## Ba2SbO6 [Fm-3m]
LDA results
remark: doubtful: it includes the strain energy of another functional's geometry
energy of formation: -1.78 eV/atom

## NbIn3O4 [Imm2]
LDA results
energy of formation: -1.84 eV/atom

## Ca2PtPd [P4/mmm]
TM results
energy of formation: -0.59 eV/atom

## NiLaSi2 [R-3m]
optB86b-vdW results
energy of formation: -0.78 eV/atom

## Cd2LaZn3 [P6/mmm]
PET-OMat-S (machine-learned potential) results
energy of formation: -0.21 eV/atom

## GaCaSr [P4/nmm]
PBEsol results
energy of formation: -0.27 eV/atom

## AlZr2Sc [P4/mmm]
PBEsol results
energy of formation: -0.29 eV/atom

## Mn4MgSe2Te3 [I-4m2]
PBEsol results
energy of formation: -0.18 eV/atom

## GaPdNb [P-6m2]
HSE06 results
energy of formation: -0.52 eV/atom

## Zn2HgSe3 [Cc]
r2SCAN+SOC results
remark: doubtful: it includes the strain energy of another functional's geometry
energy of formation: -0.65 eV/atom

## Ag2MgI4 [P-42m]
PET-MAD-S 1.6 (machine-learned potential) results
energy of formation: -0.82 eV/atom

## SnZnSc2O6 [R3]
r²SCAN results
energy of formation: -2.76 eV/atom

## Ni4LiSb [F-43m]
PBEsol results
energy of formation: -0.11 eV/atom

## HgRuMo [I4mm]
HSE06 results
energy of formation: 0.26 eV/atom

## AlGa4N3O3 [Pmm2]
MS0 results
energy of formation: -1.32 eV/atom

## ZrZnCu [P-6m2]
PBEsol results
energy of formation: -0.25 eV/atom